DFT results

According to DFT-PBEsol, CuAgAl2O4 in I-4, #82 has a formation energy of -1.9 eV per atom.
At the DFT (r2SCAN) level, ZrCoNiZn in F-43m, #216 shows a formation energy of -0.3 eV per atom.
At the hybrid DFT (HSE06) level, ordered Rb0.5Na0.5LiS in P4mm, #99 (remark: doubtful: it includes the strain energy of another functional's geometry) shows a formation energy of -1.3 eV per atom.
At the PET-MAD-S 1.6 (machine-learned potential) level, LiRhTe2 in P-3m1, #164 shows a formation energy of -0.7 eV per atom.
At the DFT (r2SCAN) level, SnHg2ZnS4 in I-42m shows a formation energy of -0.4 eV per atom.
According to r2SCAN+rVV10, ZrPdNiGa in F-43m, #216 has a formation energy of -0.6 eV per atom.
According to rVV10, In2Al4Se5S in Cm, #8 has a formation energy of -0.7 eV per atom.
At the PET-OMAD-S (machine-learned potential) level, LaAuPb in P63mc, #186 shows a formation energy of -0.7 eV per atom.
At the DFT-PBEsol level, Rb2YSbTe4 in P2/m, #10 shows a formation energy of -0.9 eV per atom.
At the MS2 level, Mn3HgSe2Te2 in P3m1, #156 (remark: not the ground state; doubtful: it includes the strain energy of another functional's geometry) shows a formation energy of -0.3 eV per atom.
At the rMS-RPBEl level, SrPtP in P-6m2, #187 shows a formation energy of -1.0 eV per atom.
According to MS-PBEl, Ba3Sc2ZrO9 in P-3m1, #164 (remark: doubtful: it includes the strain energy of another functional's geometry) has a formation energy of -2.9 eV per atom.
At the DFT (LDA) level, Ti3ZrRu4 in Pmmm shows a formation energy of -0.7 eV per atom.
According to DFT-PBEsol, PbMgSnS3 in P3m1, #156 has a formation energy of -0.8 eV per atom.
At the r2SCAN+D3(BJ) level, MgCu2SiS2Te2 in C2, #5 (remark: doubtful: it includes the strain energy of another functional's geometry) shows a formation energy of -0.6 eV per atom.
According to WC, ordered In0.5Ga0.25Al0.25P in I-4, #82 (remark: doubtful: it includes the strain energy of another functional's geometry) has a formation energy of -0.4 eV per atom.
According to SevenNet-0 (machine-learned potential), FeNiAs in P-62m (remark: not the ground state) has a formation energy of -0.2 eV per atom.
According to SevenNet-0 (machine-learned potential), Sc2CS in R3m, #160 has a formation energy of -1.3 eV per atom.
At the DFT-PBEsol level, YRh2Sn in I4/mmm, #139 shows a formation energy of -0.8 eV per atom.
At the PET-OMAD-S (machine-learned potential) level, B2NP in Pmc21, #26 shows a formation energy of -0.5 eV per atom.
According to MS0, ordered Sn0.5Ge0.5S0.5Se0.5 in R3m, #160 has a formation energy of -0.2 eV per atom.
According to PET-MAD-S 1.6 (machine-learned potential), Cd6Te5Se in Cm, #8 has a formation energy of -0.6 eV per atom.
According to MS2, NaZnAs in P63/mmc, #194 has a formation energy of -0.4 eV per atom.
According to MACE-MPA-0 (machine-learned potential), TiAl5 in C2/m, #12 has a formation energy of -0.2 eV per atom.